First-principles data

Crystal	Symmetry	System	Theory	Remark	Surface formation energy [J/m^2]
TiFeGe2	Pbam	(100) surface	r²SCAN	-	1.53
Sn$_{8}$Ni$_{7}$Mg$_{9}$	F$\bar{4}$3m, no. 216	(100)-oriented surface, NM calculation	r²SCAN	-	1.10
LiPa2TaO8	P-42m	(111) surface	r²SCAN	-	0.71
Zn$_{2}$HgSi$_{3}$As$_{6}$	Pna2$_{1}$, no. 33	(100)-oriented surface	r²SCAN	-	0.58
LiBeVO4	I-4	(110) surface	r²SCAN	-	0.79
Y8AgIn7O24	P-1	(2-10) surface	r²SCAN	-	1.21
AcLa$_{2}$BC$_{2}$N	Cmcm, no. 63	(100)-oriented surface	r²SCAN	-	0.77
AlIn$_{3}$As$_{4}$	Amm2, no. 38	(124)-oriented surface	r²SCAN	-	0.62
NaFe(CO3)(SeO3)	R3	(0001) surface	r²SCAN+U+rVV10	may be polar	0.50
Be4Sb2Te3	P-4m2	(112) surface	r²SCAN	-	0.52
Na3Li2NbO4(O2)	C2/c	(10-2) surface	r²SCAN	-	0.59
Sr$_{3}$Ge$_{2}$	P4/mbm, no. 127	(110)-oriented surface	r²SCAN	-	0.60